DFT (LDA) run on WMoO6 (space group P4mm) (remark: without LO-TO splitting) finished: maximum zone-center phonon frequency (no LO-TO splitting) = 1039 cm⁻¹
DFT (LDA) run on nickel phosphorus trisulfide (NiPS3), nanosheet, in-plane strain: +4.5%, biaxial (remark: doubtful) finished: work function φ = 5.43 eV
DFT-PBE run on CsBa2AsBr2 (space group P-6m2), -1.5% biaxial strain in the (0001) plane finished: strain along the (0001) plane normal = 0.799 %
PET-OMAD-S (machine-learned potential) run on Ta5WN6 (space group Pmm2) (remark: without LO-TO splitting) finished: maximum zone-center phonon frequency (no LO-TO splitting) = 580 cm⁻¹